We ran PBE on CuBrCl8 (space group P-1) and found that its ΔH_f is -0.15 eV per atom.